{"compound": "YCo3B2", "space_group": "P6/mmm", "system": "(10-11) surface", "method": "r²SCAN", "surface energy γ [J/m2]": 2.31}
{"compound": "CoCuBe₂ (100)", "space_group": "P4/mmm, No. 123", "method": "r²SCAN", "surface energy γ [J/m2]": 2.46}
{"compound": "Ba₃SrCa₂Mo₂O₁₂ (112)", "space_group": "P4̄m2, No. 115", "method": "r²SCAN", "surface energy γ [J/m2]": 1.05}
{"compound": "Sc2SbSe2", "space_group": "R-3m", "system": "(0001) surface", "method": "r2SCAN+rVV10", "surface energy γ [J/m2]": 0.15}
{"compound": "In₂Si₄O₉ (112̄0)", "space_group": "P6₃/m, No. 176", "method": "r²SCAN", "remark": "may be polar", "surface energy γ [J/m2]": 1.00}
{"compound": "Al2TeO6", "space_group": "P321", "system": "(30-32) surface", "method": "r²SCAN", "surface energy γ [J/m2]": 1.60}
{"compound": "NaMo₃O₂N₂ (001)", "space_group": "P2₁/m, No. 11", "method": "PBEsol", "surface energy γ [J/m2]": 4.01}
{"compound": "Ge2Si", "space_group": "Imma", "system": "(105) surface", "method": "r²SCAN", "surface energy γ [J/m2]": 1.29}
{"compound": "ZrInAl₂ (111)", "space_group": "I4/mmm, No. 139", "method": "r²SCAN", "surface energy γ [J/m2]": 1.26}
{"compound": "La₃CTe (100)", "space_group": "Pm3̄m, No. 221", "method": "r2SCAN+rVV10", "surface energy γ [J/m2]": 0.57}
{"compound": "Mn₂Ni₂Sn₃ (100)", "space_group": "Pnma, No. 62", "method": "r²SCAN", "surface energy γ [J/m2]": 1.02}
{"compound": "Sc₄ZrN₅ (112)", "space_group": "I4/mmm, No. 139", "method": "PBEsol", "surface energy γ [J/m2]": 1.80}
{"compound": "HfGe₇Si₄Se₂₄ (21̄0)", "space_group": "P1, No. 1", "method": "r2SCAN+rVV10", "remark": "may be polar", "surface energy γ [J/m2]": 0.61}
{"compound": "CeMgZr₃N₆ (121)", "space_group": "P2₁/m, No. 11", "method": "r²SCAN", "surface energy γ [J/m2]": 1.61}
{"compound": "YNi₄Si (130)", "space_group": "Cmmm, No. 65", "system": "spin polarisation off", "method": "r²SCAN", "surface energy γ [J/m2]": 2.09}
{"compound": "Ag₁₅Cd₈ZnGe₇BSe₃₂ (011̄)", "space_group": "P1, No. 1", "method": "r²SCAN", "surface energy γ [J/m2]": 0.28}
{"compound": "In₁₄Ge₆SeS₂₈ (100)", "space_group": "P1̄, No. 2", "method": "r²SCAN", "remark": "perhaps lowered by a distortion", "surface energy γ [J/m2]": 0.25}
{"compound": "Na4SnSe4", "space_group": "P-421c", "system": "(101) surface", "method": "r2SCAN+rVV10", "surface energy γ [J/m2]": 0.35}
{"compound": "KPdNb₃O₉ (111)", "space_group": "Pnc2, No. 30", "method": "r²SCAN", "surface energy γ [J/m2]": 1.07}
{"compound": "Hf₁₁N₁₅ (201)", "space_group": "C2/m, No. 12", "method": "r²SCAN", "surface energy γ [J/m2]": 1.51}
{"compound": "lanthanum dibromide (011̄3)", "space_group": "P3̄m1, No. 164", "method": "r2SCAN+D4", "remark": "perhaps lowered by a distortion", "surface energy γ [J/m2]": 0.21}
{"compound": "Ca₄SnSe₄S (312̄)", "space_group": "C2/m, No. 12", "method": "r²SCAN", "surface energy γ [J/m2]": 0.39}
{"compound": "WPN (0001)", "space_group": "P6₃mc, No. 186", "method": "r²SCAN", "remark": "may be polar", "surface energy γ [J/m2]": 1.98}
{"compound": "PdAg2", "space_group": "I4/mmm", "system": "(001) surface", "method": "r2SCAN+rVV10", "surface energy γ [J/m2]": 1.35}